[DFT-LDA] InAu₃Sn(100) (Pmmn), 7.4-Å-thick slab: density of states within about 0.2 eV of the Fermi level = 0.390 states/eV per atom
[DFT-LDA] Pb₂SnS₃(110) (Pmmn), 11.7-Å-thick slab: calculated smallest direct gap = 0.785 eV
[GGA-PBEsol] Sc₃ZnAl₃Si₂ (P6̄2m): bulk modulus = 100 GPa
[HSE] Cs₂K₂OsO₄ (C2/m), indium substitutional on osmium, 1 of 4 replaced: calculated widest gap near the Fermi level = 1.252 eV, calculated gap between filled and empty levels = 0.047 eV, net spin moment of the cell = 5 μB, largest spin moment on one atom = 0.982 μB
[HSE] yttrium hexaboride (Pm3̄m), rhenium substitutional on yttrium, 1 of 8 replaced: density of states within about 0.4 eV of the Fermi level = 0.097 states/eV per atom
[GGA-PBEsol] GaGe₂Sb (I4̄2d): formation energy = 0.03 eV/atom
[GGA-PBEsol] strontium monotelluride(101̄0) (P6₃/mmc), 15.9-Å-thick slab: surface energy = 0.49 J/m2
[r²SCAN] hcp elemental cadmium (P6₃/mmc), neutral single vacancy, relative to the pure elements, supercell of 36 atoms: formation energy = 0.34 eV; vs measured: Cd (P63/mmc): vacancy formation energy = 9.2 kcal/mol
[GW (G0W0@r²SCAN)] melilite-type Sr₂MnGe₂OS₆ (remark: not the ground state): calculated widest gap near the Fermi level = 3.667 eV, calculated gap between filled and empty levels = 3.667 eV; vs measured: band gap = 3.51 eV (tetragonal)
[GGA-PBEsol] Ag6ZnSn2 (Immm): density of states within about 0.4 eV of the Fermi level = 0.326 states/eV per atom
[DFT-LDA] TiCr2, (10-10) film, about 8 Å thick, with Mo for the outermost Cr: work function = 4.19 eV
[GGA-PBEsol] CoPt2Ni2 (R3m): elastic constant C13 = 148.8 GPa, elastic constant C33 = 394.3 GPa, elastic constant C44 = 75.72 GPa, largest spin moment on one atom = 1.878 μB, Poisson's ratio (Hill average) = 0.316, longitudinal speed of sound in a polycrystal = 5.092 km/s
[PET-OMat-S (machine-learned potential)] Hf₃Zr₂S₆Te₄ (P1), neutral tellurium-on-sulfur antisite defect (site 6 of 6), relative to the pure elements, supercell of 30 atoms (remark: doubtful: it includes the strain energy of another functional's geometry): formation energy = 1.14 eV
[PET-OMat-S+D3(BJ) (machine-learned potential)] Na₃LiC₄N₄ (Pm) (remark: doubtful: it relaxed to a cell whose proportions differ from the given one's by over 8%): formation energy = -0.24 eV/atom
[r²SCAN] Pd2B (Pnnm), (010) surface, 5.1 Å film: work function = 4.67 eV
[PET-OMAD-S (machine-learned potential)] stannite Ag2CdGeSe4 (I-42m): shear modulus (Hill average) = 14.41 GPa, Young's modulus (Hill average) = 39.67 GPa, elastic constant C11 = 64.54 GPa, elastic constant C12 = 48.45 GPa, elastic constant C13 = 47.14 GPa, elastic constant C33 = 67.70 GPa
[SOGGA] KGaSb₄ (Pnma), zinc substitutional on gallium, 1 of 8 replaced (remark: doubtful: it includes the strain energy of another functional's geometry): substitution energy = 0.68 eV
[GGA-PBEsol] In₂PAs(112̄0) (P6̄m2), 5.8-Å-thick slab: work function = 5.07 eV
[HSE12] Na₃ScBr₆ (P3̄1c): calculated smallest direct gap = 5.356 eV
[HSE] Pt₄Ni₄Ga(100) (I4/mmm), 7.8-Å-thick slab (remark: doubtful: it includes the strain energy of another functional's geometry): surface energy = 1.95 J/m2
[r²SCAN+SOC] Mg₂LaPt₂(100) (I4/mmm), 4.1-Å-thick slab (remark: doubtful): density of states within about 0.2 eV of the Fermi level = 0.554 states/eV per atom
[GGA-PBEsol] Sr₃CuSn₃ (P1̄), neutral interstitial hydrogen, relative to the pure elements, supercell of 28 atoms: formation energy = -0.09 eV
[EAM (force field)] MgZrPdAg(110) (F4̄3m), 9.3-Å-thick slab: surface energy = 1.25 J/m2
[HSE] V₄AgTe₈(001) (F4̄3m), 16.3-Å-thick slab: work function = 5.28 eV
[r²SCAN+rVV10+SOC] Zr₂RuGe₂ (P4/mbm), neutral interstitial hydrogen, relative to the pure elements, supercell of 30 atoms (remark: doubtful: it includes the strain energy of another functional's geometry): formation energy = -0.78 eV
[r²SCAN] Mn₂Fe₃Ga₃ (Pmmm): lattice constant a = 3.644 Å, lattice constant b = 3.689 Å, lattice constant c = 7.714 Å
[SevenNet-l3i5 (machine-learned potential)] Ta₆Mo(101) (I4/mmm), 9.6-Å-thick slab: surface energy = 2.35 J/m2
[rVV10] HfZrVTeSe₅ (P1): volume = 25.2 Å³/atom
[GAM] HfTi₅N₅ (C2/m), tungsten substitutional on hafnium, 1 of 4 replaced (remark: doubtful: it includes the strain energy of another functional's geometry): substitution energy = 3.53 eV
[MEAM (force field)] ZrCu₃ (P6₃/mmc): volume = 14.4 Å³/atom
[GGA-PBEsol] HgAl₂Po₄ (I4̄), bromine substitutional on polonium, 1 of 20 replaced: calculated widest gap near the Fermi level = 0.262 eV, calculated gap between filled and empty levels = 0.000 eV
[GGA-PBEsol] SrPt2CuSi2 (P-3m1), (10-10) surface, 3.6 Å film: surface energy = 1.74 J/m2